When I₂Li₅N [Immm, #71] (on the lattice of Li5NBr2) is calculated with r2SCAN, the electron effective mass is 0.39 m_e.

We ran r2SCAN on Be₃Hg₂Se₃Te₂ [Cm, #8] (+2% uniaxial strain along [010]) and found that its electron effective mass is 0.15 m_e.

When CaPb₂S₃ [I4/mmm, #139] is calculated with TASK, the electron effective mass is 0.26 m_e.

When Se₄TiZn₂ [I-42m, #121] is calculated with MS1, the electron effective mass is 0.59 m_e.

We ran r2SCAN on AgBC4PN3 [R3m] and found that its electron effective mass is 3.06 m_e.

When K4TaNb3N8 [P-4] is calculated with LAK, the electron effective mass is 1.01 m_e.

We ran HSE06 on BMg₂N₃Zn [P6₃/mmc, #194] (-0.75% biaxial strain in the (0001) plane) and found that its electron effective mass is 0.29 m_e.

When SiGe7 [P-4m2] (at 6 GPa) is calculated with r2SCAN, the electron effective mass is 0.25 m_e.